DFT results

formula & case & functional & remark & amount fraction at the temperature at which the equilibrium vapour pressure is 1 Torr \\
\hline
gaseous SnC3ClH7O in the saturated vapor over solid Sn2(OiPr)2Cl2 & P21/c phase, molecular solid, 2 formula units in each primitive cell & r2SCAN+rVV10//rev-vdW-DF2 & the same calculation in rev-vdW-DF2 missed its lab check on differences between like compounds; melting and decomposition are ignored; the molecule's bonding changes as it leaves the crystal & 0.00011 \\
gaseous AlC5H12N in the saturated vapor over solid Al2(C5H10N)2H4 (C5H10N has SMILES C1CC[N-]CC1) & molecular crystal, space group P21/c, 2 formula units per primitive cell & rev-vdW-DF2 & this method missed its lab check on differences between like compounds; melting and decomposition are ignored; this method overstates metal-organics' vapor pressures, on average over tenfold; a very soft mode may overstate the entropy and pressure; this functional's sublimation energies depend on the pseudopotentials & 1.1e-08 \\
gaseous Ta2Br10 in the saturated vapor over solid Ta2Br10 & C2/m phase, molecular solid, 3 formula units in each primitive cell & r2SCAN+rVV10//rev-vdW-DF2 & the same calculation in rev-vdW-DF2 missed its lab check on differences between like compounds; melting and decomposition are ignored & 2.1e-05 \\
gaseous HfCl4 in the saturated vapor over solid HfCl4 & chain compound of P2/c symmetry, 2 formula units per primitive unit cell & r2SCAN-D4//rev-vdW-DF2 & the same calculation in rev-vdW-DF2 missed its lab check on differences between like compounds; melting and decomposition are ignored & 1 \\
gaseous TaCl5 in the saturated vapor over solid Ta2Cl10 & C2/m phase, molecular solid, 3 formula units in each primitive cell & r2SCAN-D4//rev-vdW-DF2 & the same calculation in rev-vdW-DF2 missed its lab check on differences between like compounds; melting and decomposition are ignored & 1 \\
gaseous Pb2Br4 in the saturated vapor over solid PbBr2 & chain structure, space group Pnma, 4 formula units per primitive cell & PBE0-D4//rev-vdW-DF2 & the same calculation in rev-vdW-DF2 missed its lab check on differences between like compounds; melting and decomposition are ignored; the crystal's vibrations may need more k-points & 0.015 \\
gaseous MoF5 in the saturated vapor over solid Mo4F20 & molecular crystal, space group C2/m, 1 formula unit per primitive cell & rev-vdW-DF2 & this method missed its lab check on differences between like compounds; melting and decomposition are ignored; the crystal's vibrations may need more k-points; a very soft mode may overstate the entropy and pressure; this functional's sublimation energies depend on the pseudopotentials & 1.4e-07 \\
gaseous BiI3 in the saturated vapor over solid BiI3 & layered R$\bar{3}$ phase, primitive cell with Z = 2 & PBE0-D4//rev-vdW-DF2 & the same calculation in rev-vdW-DF2 missed its lab check on differences between like compounds; melting and decomposition are ignored & 1 \\